First-principles data

When the praseodymium scandium oxide PrScO₃ (Pnma) is calculated with r2SCAN+D4, the heat of formation is -3.83 eV/atom. Measurements on YAlO3 (Pnma) find a formation enthalpy of -1813.4 kJ/mol (perovskite, 298 K). When YAP (YAlO₃) is calculated with HSE06+D3, the heat of formation is -3.60 eV/atom.